First-principles data

Compound; Symmetry; System; Theory; Remark; Result
Mg4MnTaN6; C2; (10-1) facet, slab: large; r2SCAN meta-GGA; -; energy of oxygen adsorption with the regularized-restored SCAN (r²SCAN) functional 0.51 eV
AcNbO4; Cc; O vacancy; r2SCAN, against HSE06's band edges; -; ionisation energy of the defect's deepest level with respect to the closer band edge 0.55 eV
Cr3SnC6SbTe2; P3m1; neutral C vacancy; r2SCAN meta-GGA; -; net magnetic moment of the vacancy supercell relative to the pristine supercell 1.82 μB
Sc3InS6; R3; -; HSE06 hybrid DFT; -; "calculated minimum direct band gap 2.83 eV; calculated energy gap including spin-orbit interaction 2.38 eV"
BaO3; P-421m; -; r2SCAN meta-GGA; -; ΔEf -1.45 eV atom⁻¹
Sr2Pa2O7; Fd-3m; (111) facet; r2SCAN meta-GGA; may be polar; surface energy σ 1.03 J/m²
Y4InN3; P63/mmc; neutral missing In atom; r2SCAN meta-GGA; -; net magnetic moment of the vacancy supercell relative to the pristine supercell 0.00 μB
Mg4NbRh4Al; Cmmm; -; r2SCAN meta-GGA; -; ΔEf -0.63 eV atom⁻¹
Y3Ni2Si3; Cmcm; (041) facet, spin-unpolarized; r2SCAN meta-GGA; -; surface energy σ 1.27 J/m²
Hf12HgTl2Pb4B6Bi3; Pmm2; -; r2SCAN+rVV10; -; "fractional area of the dominant set of symmetry-equivalent faces on the Wulff polyhedron 71 %; average surface energy γ_avg of the Wulff particle 0.78 J/m²"
Dy16O23(O2); P1; -; r2SCAN meta-GGA; -; V/N 14.7 Å³ per atom
InGeSiSb; Cc; -; r2SCAN meta-GGA; -; V/N 27.5 Å³ per atom
CoAlO3; Pna21; -; DD-r2SCANH; -; calculated band gap Eg 3.84 eV
WAl3; C2; (001) facet; r2SCAN meta-GGA; -; surface energy σ 1.04 J/m²
Ni4Ga3Ge4; R-3; interstitial H; r2SCAN meta-GGA; in a cell of 22 atoms; "binding energy of an extra hydrogen atom to the host lattice -0.96 eV; change in cell volume induced by one extra hydrogen atom 3.9 Å³"
Ca7Ta16PoO48; I-42m; -; r2SCANh; -; calculated band gap Eg 1.56 eV
TaMo5HTe8; P-1; -; r2SCAN meta-GGA; -; total magnetic moment per atom 0.00 μ_B/atom
Lu2Cr3O12; Fddd; -; r2SCAN meta-GGA; -; "density ρ 5.11 g/cm^3; energy relative to competing phases 15 meV per atom; cohesive energy (E_coh) 5.57 eV atom⁻¹"
ZrSnSeS2; Pnma; -; HSE06 hybrid DFT; -; calculated band gap Eg 1.25 eV
Ca2MgScAlSiO8; P21/m; -; r2SCAN meta-GGA; -; "density ρ 3.14 g/cm^3; energy relative to competing phases 29 meV per atom; cohesive energy (E_coh) 6.27 eV atom⁻¹"
La7Mg; Fm-3m; face: (1 0 0); r2SCAN meta-GGA; -; "minimum surface energy among terminations of the (100) plane 0.72 J/m²; work function of the most stable (100) termination 2.82 eV"
PdGaSnIrTe2; P21/c; -; r2SCAN+rVV10; -; ΔEf -0.44 eV atom⁻¹
Ti6Ni17Ge4Si3; Fmm2; -; r2SCAN meta-GGA; -; "elastic shear modulus 93 GPa; modulus of elasticity 243 GPa"
CaY4N4; P2/m; -; r2SCAN meta-GGA; the magnetic order is undecided; total magnetic moment per atom 0.04 μ_B/atom
La2BC; C2/m; (40-3) facet; r2SCAN meta-GGA; -; electron work function 2.52 eV
Cu4GeO4; I-4m2; -; HSE06 hybrid DFT; -; total magnetic moment per atom 0.00 μ_B/atom
SiC2 (silicon dicarbide); Pna21; -; r2SCAN meta-GGA; -; "density ρ 3.13 g/cm^3; energy relative to competing phases 432 meV per atom; cohesive energy (E_coh) 6.40 eV atom⁻¹"
W3ReGa2C; Fd-3m; -; DFT (PBEsol); -; bulk modulus 291 GPa
double perovskite calcium magnesium tungstate; -; -; HSE06 hybrid DFT; -; "high-frequency dielectric constant 3.84; frequency of the softest optical mode at the Brillouin-zone center 91 cm-1; maximum phonon frequency ω_max at Γ (with NAC) 850 cm-1"
UAu2Al2; P4/nmm; -; r2SCAN meta-GGA; -; ΔEf -0.53 eV atom⁻¹
GaSnTaO6; P42nm; -; HSE06 hybrid DFT; -; calculated band gap Eg 3.91 eV
ZrVGe; I4/mmm; (001) facet; r2SCAN meta-GGA; -; surface energy σ 1.84 J/m²